Simulation summary

low-density a-InGaZnO₄ (ρ = 4.75 g/cm³), O atom (bonded to 1 In and 2 Ga; 3.68 Å from the defect) at an O vacancy holding one H (charge -1; as H on metal; the missing O was bonded to 3 In; nearest metals In at 1.6 Å, In at 1.9 Å, In at 2.1 Å, Zn at 3.0 Å and Zn at 3.3 Å)
functional: r²SCAN
remark: not checked against measurements; a learned potential made the glass; it may ionize in a larger cell; metals trap two of the electrons, and in HSE06 such forms are almost never as stable as charge +1; without the cell's charged background, about 0.2 eV higher per unit of positive charge; with the core hole its sign may differ
initial-state O 1s core-level binding energy shift relative to the O average in the defect-free film: -0.50 eV
ΔEB(O 1s, initial state) with respect to the same site in the defect-free cell: -0.45 eV